r2SCAN predicts that Al$_3$Au$_8$In$_2$ (Cmmm) has an electron occupation of the 3p subshell per aluminum atom of 2.4 and an aluminum 3p band centre (filled states only, Fermi level at zero) of -4.80 eV.
r2SCAN predicts that Ag$_5$CuLa$_6$ (Cmmm) has a 5d-projected local density of states at the Fermi level per eV per lanthanum atom of 1.07, a 4f-projected local density of states at the Fermi level per eV per lanthanum atom of 0.12, a 3d-projected local density of states at the Fermi level per eV per copper atom of 0.11 and a 4d-projected local density of states at the Fermi level per eV per silver atom of 0.068.
r2SCAN predicts that NiRuAl2 (P4/mmm) has a Ru quadrupolar coupling magnitude of 8.19 MHz, a Ru NQR frequency ν$_{NQR}$ (highest line) of 2.46 MHz, an electric field gradient (EFG) V$_{zz}$ at aluminum nuclei of 1.44 ×10²¹ V/m², an asymmetry parameter of the electric field gradient at Al of 0.77, an Al quadrupolar coupling magnitude of 5.11 MHz and an Al NQR frequency ν$_{NQR}$ (highest line) of 1.40 MHz.
r2SCAN+rVV10 predicts that ordered Cs$_{0.5}$K$_{0.5}$MgAs (P4mm) has a valence-band separation E$_{v1}$ − E$_{v2}$ of 0.00 eV.